Calculated properties

an isolated pair of neutral C and Br atoms, lowest electronic state found, head-on collision, by centre-of-mass energy by scalar-relativistic Hartree-Fock (remark: not checked against measurements) => distance of closest approach r0 at E = 1 eV 1.466 angstrom, distance of closest approach r0 at E = 3 eV 1.386 angstrom, distance of closest approach r0 at E = 10 eV 1.237 angstrom, distance of closest approach r0 at E = 30 eV 1.054 angstrom, distance of closest approach r0 at E = 100 eV 0.815 angstrom, distance of closest approach r0 at E = 300 eV 0.580 angstrom
(OH + H)/Si(100)-(2×1) (one pair per dimer, all OH on one side of the row), Hf atom (in C9H24HfN3; bonded to 3 N, and to O of the surface) of the adsorbed product of the step O-H* + Hf(NEtMe)4 → O-Hf(NEtMe)3* + HNEtMe, coverage 0.85 per nm² by PBEsol ΔSCF on r²SCAN+rVV10 geometries (remark: its lab check passed, but had no case like this; its calibration, in a metal, may not carry over; the product may have lower forms; less sure, as electrons probably drifted into a level that the hole pulls down; less sure for a transition metal in a compound) => binding energy Eb of the hafnium 4f7/2 level with respect to the vacuum level of the surface without adsorbates (calibrated to one measured line) 19.75 eV
aluminium nitride in #186, yttrium on an aluminum site at an I1-type (0001) stacking fault, charge 0 by PBEsol on r²SCAN geometries (remark: not checked against measurements) => segregation energy at the site closest to the fault plane (negative = bound) -0.081 eV
RuF5* + Zn* → RuF4* + ZnF* step on the (0001) surface of Ru by rev-vdW-DF2 (remark: this method missed its lab check; the saddle is only one stage's, and another may be higher; DFT didn't follow the whole path) => activation barrier from reactants adsorbed at infinite separation 0.11 eV
InGaZnO4 in P2/m, S on O's site, Ga and Zn ordered in rows, charge 0, on the O site with 1 Ga at 1.94 Å and 3 In at 2.21 to 2.23 Å, atom: Ga with 4 O at 1.91 to 1.93 Å and 1 S at 2.23 Å, 2.2 Å from the defect by HSE06 ΔSCF on r²SCAN geometries (remark: such values missed their lab check, which had only other elements) => Ga 2p core-level binding energy shift from the defect-free crystal 0.04 eV
CrO2Cl2 adsorbed on silanol-terminated α-cristobalite SiO2(101), 4.9 single (non-geminal) silanols per nm², coverage 0.61 per nm², intact by r²SCAN+rVV10 => min. d(H···O), H-bond with surface O-H as the donor 2.10 angstrom, largest change in Cr–O bond distance upon adsorption 0.010 angstrom, largest change in Cr–Cl bond distance upon adsorption -0.006 angstrom
dissociative electron ionisation of an isolated SbF molecule (products: Sb, F⁺, 2 e⁻) by B2GP-PLYP-D3(BJ)//ωB97X-D3(BJ) (remark: not checked against measurements) => thermodynamic threshold (T = 0 K) 21.49 eV
monoclinic Hf0.5Zr0.5O2 of space group P21/c doped with Nb at a 12.5% cation-site fraction and N at a 6.25% anion-site fraction, stress-free, one quasi-random Hf14Zr14Nb4O60N4 cell by HSE06 on r²SCAN+rVV10 geometries (remark: not checked against measurements) => energy referenced to the polar Pca21 structure -77.3 meV per formula unit